First-principles data

crystal; space group; system; theory; result
Ga7As6Sb; I-4m2; -1.6% biaxial strain in the (001) plane; GGA-PBEsol; "elastic strain energy 4.452 meV per atom; average in-plane stress (tensile positive) -1.845 GPa"
Ga₄PtRhLi₂; R3̄m; +2% biaxial strain in the (0001) plane, other dimensions held; GGA-PBE; "mean NN distance 2.642 angstrom; shortest bond length from Rh to its first coordination sphere 2.621 angstrom; maximum distance from Rh to its first-shell neighbors 2.692 angstrom"